Simulation summary

We ran LAK on r2SCAN geometries on an O atom (bonded to 2 Ga and 1 Zn at 1.83 to 2.07 Å) in amorphous InGaZnO4 of low density (4.75 g/cm³) (defect-free, quenched sample 5) (remark: such values missed their lab check; a learned potential made the glass; the sign means little, as η is near 1) and found that its quadrupole coupling C_Q of ¹⁷O is -4.91 MHz.

We ran ωB97M-V//ωB97X-D3(BJ) on gas-phase bond cleavage of the OH cation yielding O + H⁺ (remark: not checked against measurements) and found that its dissociation energy at 0 K is 4.86 eV.